Simulation summary

r²SCAN gives sevenfold CoSi2(001)/Si(001) interface with Sb substituted for Si (0.84 × 10¹⁴ atoms per square centimeter) (remark: a nearly equal site gives another shift; an idealized interface; this method failed its lab check) a change in electron barrier height upon doping of -0.04 eV.

r2SCAN+rVV10 with HSE06 band edges gives a film of PbSe (110) [Fm-3m] on NbO2 (100) [I4_1/a] a band offset VBM(PbSe) − VBM(NbO2) of 0.13 eV.

a dielectric-dependent hybrid with spin–orbit coupling predicts that the LaScO3/PbHfxTi1−xO3 (x = 0.75) heterojunction, coherently strained to (001)-oriented KNbO3 has a band offset VBM(LaScO3) − VBM(PbHf0.75Ti0.25O3) of -0.788 eV, a calculated Eg(LaScO3) of 6.197 eV and a calculated Eg(PbHf0.75Ti0.25O3) of 3.006 eV.

r2SCAN+rVV10 predicts that MoO2 (001) [P4_2/mnm] on a Mg2SiO4 (010) [Pnma] substrate has a shortest interatomic distance across the interface of 1.94 Å and an interface dipole barrier of 0.79 eV.

r2SCAN+rVV10 predicts that R-3m Bi4Se3(0001) on P42/mnm MgF2(100) (remark: this method failed a lab check: work of separation) has a work of separation of 0.19 J m-2.

r2SCAN+rVV10 predicts that Ra (100) [Im-3m] on a ZrO2 (100) [Pca2_1] substrate (remark: this method failed a lab check: work of separation) has a work of separation of 0.87 J m-2.

r2SCAN+rVV10 gives NbP (101) [I4_1md] on an AgCu2PS4 (110) [Pmn2_1] substrate (remark: this method failed a lab check: work of separation) a work of separation of 1.76 J m-2.

r2SCAN with HSE06 band edges predicts that a W3Ir gate on amorphous HfO2 (remark: a learned potential made the glass; doubtful) has a p-type Schottky barrier height of 3.842 eV.

r2SCAN with HSE06 band edges predicts that a Ru/H-terminated diamond (100) stack (remark: this method failed its lab check) has an n-type Schottky barrier height of 4.91 eV and a p-type Schottky barrier height of 0.39 eV.

r²SCAN predicts that Ga on F-terminated diamond(111) has an interfacial energy γ of -5.02 J m-2.

r2SCAN+rVV10 gives AlAs (110) [F-43m] on a XeF4 (10-2) [P2_1/c] substrate a work of separation of 6.50 J m-2, a shortest interatomic distance across the interface of 1.62 Å and an interface dipole barrier of -3.95 eV.

r2SCAN with HSE06 band edges gives largely disordered RuSc on amorphous Al2O3 with 4.5 O/nm² between them (remark: a learned potential made the glass; doubtful) a p-type Schottky barrier height of 5.012 eV.